excess carbon atom in a-Ru70Ta30, in one cell, at the most stable site, with nearby atoms Ru 1.98, Ru 2.01, Ru 2.12, Ru 2.14, Ta 2.15, Ta 2.31 Å away by DFT (r2SCAN) (remark: a learned potential made the glass) => lowest of the three C vibrational frequencies with host atoms fixed 423 cm^-1, partial-Hessian vibrational frequency (only the C atom displaced, middle of three modes) 593 cm^-1, highest of the three C vibrational frequencies with host atoms fixed 702 cm^-1
V_S–O complex near the a-Al2O3/1L-MoS2 interface, 1.5 Å from interface 1 in monolayer MoS2 by HSE06+D3(BJ) (remark: one site in one model; not checked against measurements) => Eb(O) at constant q = 0 (vs. free O atom, Eb > 0 means bound) 6.88 eV, Eb relative to an isolated O atom (positive if bound), EF at the valence-band maximum of monolayer MoS2 6.77 eV, binding energy (positive if bound) relative to a free O atom, Fermi level at mid-gap of monolayer MoS2 6.88 eV, binding energy (positive if bound) relative to a free O atom, Fermi level at the CBM of monolayer MoS2 6.09 eV
sapphire (Al2O3), Al self-interstitial, total spin moment of 0 μB in the +1 charge state and 1 μB in the 0 charge state, with a metastable structure in the +1 charge state by hybrid DFT (HSE06) (remark: a lower electronic state was found; such energies were too low in their lab check) => vertical photoionisation energy for electron release from charge state 0 3.39 eV, photon energy of vertical emission on hole capture at charge 0, if radiative 4.73 eV
Ru2Al3 (space group I4/mmm, no. 139), Rh diffusion via vacancies, Ru sublattice, paired with V_Ru, rich limits at the elemental references or the onset of spontaneous vacancy formation, other compounds not considered by optB86b-vdW on r2SCAN geometries (remark: the same calculation in r2SCAN missed its lab check; an upper bound; diffusion in real samples may be far faster) => activation energy for diffusion including vacancy formation in the ruthenium-rich limit 5.41 eV, activation energy for diffusion including vacancy formation in the aluminum-rich limit 3.74 eV
Ti on the Hf sublattice in amorphous HfO2/amorphous SiO2 between TiN(001) electrodes with 1.7 excess O per square nanometre, 11.4 Å from the electrode's outer plane at interface 1 (with the amorphous HfO2) and 0.8 Å from the boundary between the oxides, in the amorphous HfO2, at a site bonded to 6 O, 8.6×10¹³ per cm² by hybrid DFT (HSE06) (remark: one site in one model; the charge is unsure) => equilibrium defect charge state at the electrode's Fermi level -1 e
CH3CHOH/Ir(111) with 1.9 EtCp nm⁻² preadsorbed, 1.61 nm² surface supercell by rev-vdW-DF2 (remark: this method missed its lab check on clean surfaces) => E_form (ref. CH4(g), H2O(g), H2(g)) 1.31 eV
Mo (space group Im-3m, no. 229), substitutional Al-S pair (both on Mo sites), 108 atoms in the defect-free supercell by PBEsol on rescaled r2SCAN geometries (remark: the same calculation in r2SCAN missed its lab check on indium's pairs in Cu and Ag; may not be converged with the k-mesh) => binding energy of the lowest-energy configuration found (positive = attractive) 0.032 eV
a free-standing (100) film of 8 cation layers cut from tetragonal (P42/nmc) ZrO2, indexed on a 3.6 × 3.6 × 5.2 Å cell, with 3 × (O added as a peroxide) on each face per 37 Å² cell by r2SCAN+rVV10 (remark: not checked against measurements; it may have no barrier to the lower form; only metastable) => mean bond length of peroxide O bound to 3 cations (at the face with the lower vacuum level) 2.18 Å, mean Bader charge of peroxide O bound to 3 cations (at the face with the lower vacuum level) -0.79 e
(10-11)/[1-210] symmetric tilt GB in hcp Ru, uniaxial tensile strain along the GB normal, no Poisson contraction, 0 K, 28-site bicrystal, narrowest width 2.7 Å, GB separation 14 Å, cutoff energy 450 eV by DFT (r2SCAN) => average transverse stress at the stress maximum along the load axis, positive in tension 18.5 GPa, shear traction on the boundary plane at the peak normal stress 0.7 GPa
luzonite-type Ga0.75Al0.25As, Ta atom occupying an Al lattice site, alloy with an ordered atomic arrangement by DFT (r2SCAN) => nearest-neighbour distance dNN of Ta (neighbour: As), charge +1 2.52 Å, displacement of Ta from the lattice site in charge state +1 0.01 Å, nearest-neighbour distance dNN of Ta (neighbour: As), charge 0 2.53 Å, displacement of Ta from the lattice site in charge state 0 0.01 Å
Mg-doped tetragonal (P42/nmc) Hf0.5Zr0.5O2 with Mg on 6.25% of cation sites and compensating vacancies on 3.12% of O sites, coherent with the (111) plane of the polar phase at -2% biaxial strain, in its own most stable orientation, one SQS supercell (Hf15Zr15Mg2O62) by DFT (r2SCAN) (remark: the same calculation in r2SCAN+rVV10 missed its lab check; the tetragonal cell is distorted, and is tetragonal only on average) => relative energy (polar Pca2_1 film = 0) -12.3 meV per formula unit
beta-Ga2O3 (space group C2/m), F on O's site next to Li on Ga's site, charge +2, spin 3/2, on the Ga site with 4 O at a mean 1.84 Å and the O site with 4 Ga at a mean 2.01 Å, about Cs symmetry, nucleus: Ga with 6 O at 1.93 to 2.06 Å, 4.4 Å from the atom with the most spin, mean of 2 alike by r2SCAN on HSE06 geometries (remark: the ground state is unsure; the isotropic part lacks core polarization; in a test radical the isotropic part was over 25% off the all-electron value) => A_iso(⁶⁹Ga) -19.3 MHz, anisotropic part (A∥ − a_iso)/2 of the ⁶⁹Ga hyperfine interaction -0.22 MHz
4H-SiC (space group P63mc), Cl on C's site next to Ga on Si's site, 4H polytype, charge -1, C1 but nearly Cs symmetry by HSE06 at r2SCAN's lattice => d_min(Cl–Si) at the defect 2.160 Å
α-quartz GeO2, P atom occupying a Ge lattice site, spin magnetic moments of 1 and 0 μB in charge states 0 and -1, respectively by HISS (remark: one charge is never the lowest (negative U); such values missed their lab check) => E(q = 0, Req of q = -1) − E(q = 0, Req of q = 0) 1.40 eV, Huang–Rhys factor S for relaxation in charge state 0 from the geometry of charge state -1 47, effective phonon energy ħΩ in charge state 0, along the 0/-1 configuration coordinate 25 meV, E(q = -1, Req of q = 0) − E(q = -1, Req of q = -1) 1.43 eV, Huang–Rhys factor S for relaxation in charge state -1 from the geometry of charge state 0 46, effective phonon energy ħΩ in charge state -1, along the 0/-1 configuration coordinate 27 meV
bare (0001)-oriented cobalt surface, surface Co atom (bonded to 9 Co, and to C of the adsorbate; 0.1 Å above the adsorbate-free surface's top heavy atom; one of 3 alike) beside the adsorbed product of the step NMe2* → NMe* + CH3* (earlier: NMe2 is adsorbed alone), at a coverage of 1.19/nm² by r2SCAN+rVV10 (remark: the product may have lower forms) => shortest Co–Co bond length 2.42 Å, max. Co-Co bond distance 2.49 Å, cobalt–carbon bond distance to the adsorbate 2.18 Å
wurtzite CdS (space group P63mc), Mn on Cd's site by r2SCAN+rVV10 => nearest-neighbour distance dNN of Mn (neighbour: S), charge +1 2.34 Å, displacement of Mn from the lattice site in charge state +1 0.01 Å